## CdKNaS2Se2Si (No. 1)
r2SCAN results
average volume per atom: 24.9 Å^3/atom